First-principles data

With HSEsol, we obtain for a (110) slab of Ba-Sr-Mg compound Ba₂Sr₈Mg [C2/m, #12] (18.2 Å film) a calculated energy gap of 0.0 eV.